Q: What does rVV10 give for a free-standing 2D crystal of Ag$_{2}$BrCl$_{3}$ (#6) (1 layer thick)?
A: The density of states within about 0.2 eV of the Fermi level is 1.165 states/eV per atom.

Task: estimate the GGA-PBEsol result for a (101) slab of Ti$_{5}$Rh$_{4}$Pt (#123) (film 5.7 angstroms in thickness).
Answer: density of states within about 0.2 eV of the Fermi level 1.215 states/eV per atom

Q: What does MS-B86bl give for Ta$_{5}$Rh (#123)?
A: The density of states within about 0.2 eV of the Fermi level is 0.796 states/eV per atom.

Task: estimate the TM result for a (110) slab of HfZrGe$_{2}$ (#26) (film 9.4 angstroms in thickness).
Answer: density of states within about 0.2 eV of the Fermi level 0.606 states/eV per atom

Task: estimate the GGA-PBEsol result for a (010) surface slab of Ca$_{3}$Pd (approximately 10 Å thick).
Answer: density of states within about 0.2 eV of the Fermi level 0.678 states/eV per atom

Task: estimate the r2SCAN+rVV10 result for a (100) slab of BaCuSnSb (#63) (film 11.8 angstroms in thickness).
Answer: density of states within about 0.2 eV of the Fermi level 0.503 states/eV per atom

Q: What does HISS give for a (100) slab of BaZnBiSb (#139) (film 11.3 angstroms in thickness)?
A: The density of states within about 0.2 eV of the Fermi level is 0.290 states/eV per atom.

Task: estimate the GGA-PBEsol result for a (010) slab of La$_{5}$FeAg$_{2}$ (#55) (film 12.2 angstroms in thickness).
Answer: density of states within about 0.2 eV of the Fermi level 0.987 states/eV per atom